Crystal, System, Theory, Remark, Result
"amorphous H12Si108 (a-Si:H, 10 at.% H)", "reaction Si-Si + H2O → Si-OH + H-Si of one molecule with one Si-Si bond, at one 2.37 Å bond picked as typical, with the attacked Si bonded to 4 Si, and the leaving Si to 4 Si at angles of 90°, 96° and 116° to the bond, before the molecule comes", r2SCAN+rVV10, a learned potential made the glass, Bader charge on the attacked Si atom 0.00 e; QTAIM charge of the leaving Si atom 0.03 e
amorphous hydrogenated silicon carbonitride (a-SiCN:H) containing 39 at.% hydrogen (Si36N22C28H54 model), "reaction Si-CH3 + H2S → Si-SH + CH4 of one molecule with one Si-CH3 bond, transition state of attack on Si (linked to 2 N, 2 C) with C leaving (linked to 3 H, 1 Si, at 110°/111°/112° to the bond), for one representative linkage of 1.86 Å", r2SCAN+rVV10, the glass is a bond-switching model, Bader charge on the attacked Si atom 2.92 e; QTAIM charge of the leaving C atom -0.50 e; Bader charge of the sulfur from the molecule -0.50 e; net Bader charge on the transferring H 0.08 e
amorphous carbon-doped silicon oxide (SiCOH) with a methyl/Si molar ratio of unity (represented by Si22C22O33H66), "reaction Si-CH3 + NH3 → Si-NH2 + CH4 of one molecule with one Si-CH3 bond, at one 1.84 Å bond picked for a low transition state, with the attacked Si bonded to 3 O and 1 C, and the leaving C to 3 H and 1 Si at angles of 110°, 111° and 113° to the bond, before the molecule comes", r2SCAN+rVV10, the glass is a bond-switching model, Bader charge on the attacked Si atom 3.15 e; QTAIM charge of the leaving C atom -0.77 e
amorphous hydrogenated silicon carbonitride (a-SiCN:H) containing 21 at.% hydrogen (Si46N32C26H28 model), "reaction Si-H + HF → Si-F + H2 of one molecule with one Si-H bond, at one 1.48 Å bond picked for a low product, with the attacked Si bonded to 1 H and 3 N, and the leaving H to 1 Si, at the transition state", r2SCAN+rVV10, the glass is a bond-switching model, Bader charge on the attacked Si atom 3.05 e; QTAIM charge of the leaving H atom -0.51 e; Bader charge of the fluorine from the molecule -0.77 e; net Bader charge on the transferring H 0.46 e
organosilica glass (SiCOH) with Si:CH3 = 3:2 (model composition Si27C18O45H54), "reaction Si-O + H2O → Si-OH + H-O of one molecule with one Si-O bond, at one 1.64 Å bond picked for a low product, with the attacked Si bonded to 3 O and 1 C, and the leaving O to 2 Si at an angle of 140° to the bond, at the transition state", r2SCAN+rVV10, the glass is a bond-switching model, Bader charge on the attacked Si atom 3.15 e; QTAIM charge of the leaving O atom -1.56 e; Bader charge of the oxygen from the molecule -1.36 e; net Bader charge on the transferring H 0.66 e
amorphous SiOCN with 11 at.% H (Si40O40N18C10H14 model), "reaction Si-N + HCl → Si-Cl + H-N of one molecule with one Si-N bond, at one 1.74 Å bond picked as typical, with the attacked Si bonded to 3 O and 1 N, and the leaving N to 1 H and 2 Si at angles of 107° and 139° to the bond, before the molecule comes", r2SCAN+rVV10, the glass is a bond-switching model, Bader charge on the attacked Si atom 3.22 e; QTAIM charge of the leaving N atom -1.96 e
amorphous hydrogenated silicon carbide (a-SiC:H) containing 42 at.% hydrogen (Si40C44H60 model), "reaction Si-Si + HCl → Si-Cl + H-Si of one molecule with one Si-Si bond, at one 2.4 Å bond picked as typical, with the attacked Si bonded to 1 H, 1 C and 2 Si, and the leaving Si to 3 C and 1 Si at angles of 89°, 111° and 119° to the bond, with the molecule beside it, before it reacts", r2SCAN+rVV10, the glass is a bond-switching model, Bader charge on the attacked Si atom 1.10 e; QTAIM charge of the leaving Si atom 2.21 e; Bader charge of the chlorine from the molecule -0.44 e; net Bader charge on the transferring H 0.35 e
Si2N2O glass, "reaction Si-N + H2 → Si-H + H-N of one molecule with one Si-N bond, at one 1.75 Å bond picked as typical, with the attacked Si bonded to 1 O and 3 N, and the leaving N to 3 Si at angles of 119° and 132° to the bond, in the product", r2SCAN+rVV10, a learned potential made the glass, Bader charge on the attacked Si atom 3.06 e; QTAIM charge of the leaving N atom -2.00 e; net Bader charge on the reacting molecule's attacking H -0.70 e; net Bader charge on the transferring H 0.43 e
Si44N62H26 model of a-SiN:H with 20% hydrogen content, "reaction Si-N + H2 → Si-H + H-N of one molecule with one Si-N bond, molecular precursor state for attack at Si bonded to 4 N, leaving N bonded to 3 Si at 116° and 133° to the target bond, a single 1.75 Å bond selected for low TS energy", r2SCAN+rVV10, the glass is a bond-switching model, Bader charge on the attacked Si atom 3.04 e; QTAIM charge of the leaving N atom -2.28 e; net Bader charge on the reacting molecule's attacking H -0.03 e; net Bader charge on the transferring H 0.02 e
organosilicate glass (SiCOH) with one methyl group to three Si (modelled as Si30C10O55H30), "reaction Si-CH3 + HF → Si-F + CH4 of one molecule with one Si-CH3 bond, at one 1.84 Å bond picked for a low transition state, with the attacked Si bonded to 3 O and 1 C, and the leaving C to 3 H and 1 Si at angles of 110°, 111° and 112° to the bond, with the molecule beside it, before it reacts", r2SCAN+rVV10, the glass is a bond-switching model, Bader charge on the attacked Si atom 3.15 e; QTAIM charge of the leaving C atom -0.81 e; Bader charge of the fluorine from the molecule -0.80 e; net Bader charge on the transferring H 0.75 e
a-SiO2 with OH:Si = 1:6 (Si36O75H6 cell), "reaction Si-O + HCl → Si-Cl + H-O of one molecule with one Si-O bond, transition state of the reaction at one 1.61 Å bond chosen for a low-energy saddle point, where the Si under attack has 4 O neighbours and the leaving O has 2 Si, its other bond lying at 140° to this one", r2SCAN+rVV10, the glass is a bond-switching model; the highest of 2 saddles; a higher saddle may lie on the way, Bader charge on the attacked Si atom 3.19 e; QTAIM charge of the leaving O atom -1.45 e; Bader charge of the chlorine from the molecule -0.75 e; net Bader charge on the transferring H 0.64 e
amorphous MgSiO3, "reaction Si-O + NH3 → Si-NH2 + H-O of one molecule with one Si-O bond, at one 1.63 Å bond picked as typical, with the attacked Si bonded to 4 O, and the leaving O to 2 Si at an angle of 125° to the bond, before the molecule comes", r2SCAN+rVV10, a learned potential made the glass, Bader charge on the attacked Si atom 3.23 e; QTAIM charge of the leaving O atom -1.65 e
CH2-bridged OSG (SiCOH) with CH2 at 25% of the bridging sites (modeled as Si32C16O48H32), "reaction Si-C + HF → Si-F + H-C of one molecule with one Si-C bond, one representative site, still adsorbate-free, r(Si–C) = 1.86 Å, first shell of attacked Si: 2 O + 2 C, of leaving C: 2 H + 2 Si, at 107°, 110° and 115° from the C–Si bond", r2SCAN+rVV10, the glass is a bond-switching model, Bader charge on the attacked Si atom 3.04 e; QTAIM charge of the leaving C atom -1.40 e
amorphous SiBCN with 8 at.% H (Si28B24N54C8H10 model), "reaction Si-C + H2O → Si-OH + H-C of one molecule with one Si-C bond, at one 1.82 Å bond picked for a low transition state, with the attacked Si bonded to 3 N and 1 C, and the leaving C to 1 B and 2 Si at angles of 106° and 133° to the bond, before the molecule comes", r2SCAN+rVV10, the glass is a bond-switching model, Bader charge on the attacked Si atom 3.04 e; QTAIM charge of the leaving C atom -2.58 e
fluorosilicate glass (SiOF) with 7% F (modelled as Si36F8O68), "reaction Si-O + H2O → Si-OH + H-O of one molecule with one Si-O bond, at one 1.63 Å bond picked for a low transition state and for a low product, with the attacked Si bonded to 4 O, and the leaving O to 2 Si at an angle of 123° to the bond, before the molecule comes", r2SCAN+rVV10, the glass is a bond-switching model, Bader charge on the attacked Si atom 3.26 e; QTAIM charge of the leaving O atom -1.63 e
silicon-rich hydrogenated amorphous silicon nitride (SiN:H) with 13% H (modelled as Si52N56H16), "reaction Si-N + HF → Si-F + H-N of one molecule with one Si-N bond, at one 1.75 Å bond picked as typical, with the attacked Si bonded to 1 H and 3 N, and the leaving N to 3 Si at angles of 108° and 125° to the bond, before the molecule comes", r2SCAN+rVV10, the glass is a bond-switching model, Bader charge on the attacked Si atom 3.00 e; QTAIM charge of the leaving N atom -2.33 e
H-free amorphous silicon oxycarbide with 9 at.% C (Si42C10O64 model), "reaction Si-O + NH3 → Si-NH2 + H-O of one molecule with one Si-O bond, transition state of the reaction at one 1.67 Å bond chosen for a low-energy saddle point, where the Si under attack has 4 O neighbours and the leaving O has 2 Si, its other bond lying at 158° to this one", r2SCAN+rVV10, the glass is a bond-switching model, Bader charge on the attacked Si atom 3.23 e; QTAIM charge of the leaving O atom -1.56 e; Bader charge of the nitrogen from the molecule -1.46 e; net Bader charge on the transferring H 0.55 e